Computed values

DFT-r2SCAN predicts that a neutral V-on-Ir antisite (site 1 of 2) in VIr3 (I4/mmm) (32-atom cell) has a density of states within about 0.4 eV of the Fermi level of 0.737 states/eV per atom.
DFT (LDA) predicts that MgNi2O4 (I4_1/a, tetragonal) (remark: doubtful) has a formation energy of -1.66 eV per atom.
DFT-PBEsol predicts that BaSr2Ti2SnO9 (P3m1, trigonal) has a formation energy of -2.88 eV per atom.
DFT (LDA) gives As substituting for Ge in SnGe (P63mc) (1 in 18) (remark: doubtful: it includes the strain energy of another functional's geometry) a substitution energy of 0.24 eV.
DFT (LDA) gives NaAgSc2Te2Se2 (P4/mmm) a density of states within about 0.4 eV of the Fermi level of 0.312 states/eV per atom.
PBE+D3(BJ) gives the neutral Bi vacancy (site 2 of 3) in tsumoite (bismuth monotelluride) (supercell of 36 atoms, under bismuth-rich conditions) (remark: doubtful) a formation energy of 2.25 eV.
DFT-PBEsol predicts that ordered In0.25Ga0.75Sb (P-43m, cubic) has a density of 5.598 g/cm³, a mean distance to the nearest neighbour of 2.679 Å, a lattice constant a of 6.219 Å, a mean distance from In to its 4 nearest neighbours of 2.781 Å and a mean distance from Ga to its 4 nearest neighbours of 2.665 Å.
DFT-PBEsol predicts that the (110) surface of NbTe4 (P4/mcc) (18.4 Å film) has a work function of 4.09 eV.